Computed values

With PBEsol, we obtain for the K2TiF6 (10-10) surface (space group P-3m1, trigonal) (14.8 Å thin film) an E_surf of 0.19 J m-2.